Calculated properties

compound  space group  case  method  remark  result  experimental value
NiTi  P-3, No. 147  -0.5% [0001] uniaxial strain  EAM (force field)  doubtful  energy relative to the unstrained cell 0.252 meV/atom; uniaxial stress, positive in tension -1.149 GPa  -
Nb$_{2}$C  P-3m1, No. 164  strained +1.2% in shear between [1-100] and [11-20]  HSE06 hybrid DFT  -  computed band gap 0.00 eV  unstrained NbC0.5 (alloy, orthorhombic): band gap 0 eV (a metal, no gap)